First-principles data

With rev-vdW-DF2, we obtain for the reaction Mo(CH3C(CH2)(CH3)N)((CH3)3CN)* → Mo((CH3)3CN)* + CH3C(CH2)(CH3)N* on Mo/Si-terminated tetragonal MoSi2(110) a Mo-N distance in the transition state (breaking bond) of 2.92 Å, a magnitude of the transition state's imaginary frequency (rigid slab) of 242 cm-1, a net Bader charge on the adsorbate in the transition state of -1.89 e and a zero-point correction to the forward barrier of -0.07 eV. With rev-vdW-DF2, we obtain for the reaction Mo((CH3)3CN)2Cl2* → Mo((CH3)3CN)Cl2* + (CH3)3CN* on Mo(110) precovered with 6.8 Cl per nm² (1.75 nm² cell) a Mo-N distance in the transition state (breaking bond) of 2.58 Å, a magnitude of the transition state's imaginary frequency (rigid slab) of 155 cm-1, a net Bader charge on the adsorbate in the transition state of -1.10 e and a zero-point correction to the forward barrier of -0.02 eV.